| Formula | Symmetry | System | Functional | Chemical isomer shift of Ir relative to iridium metal [mm/s] |
|---|---|---|---|---|
| IrPt2Zn3 | Cmmm | 193Ir Mössbauer spectrum | r²SCAN | -1.37 |
| LaMnIrSi2 | I-4m2 | 193Ir Mössbauer spectrum | r²SCAN | 0.12 |
| Ir3ZrB4 | P6_3/m | 193Ir Mössbauer spectroscopy | r²SCAN | 0.14 |
| IrRuLa2B2N2 | P-4m2 | 193Ir Mössbauer spectroscopy | r²SCAN | 0.95 |
| AlIrCa | Pbcm | 193Ir Mössbauer spectroscopy | r²SCAN | 1.08 |
| Fe6IrSi | P4/mmm | 193Ir Mössbauer spectrum | r²SCAN | 0.95 |
| AgIrSc2C | P4/mmm | 193Ir Mössbauer spectroscopy | r²SCAN | 1.24 |
| Ga6CuIrBa2 | R-3m | 193Ir Mössbauer spectroscopy | r²SCAN | -0.04 |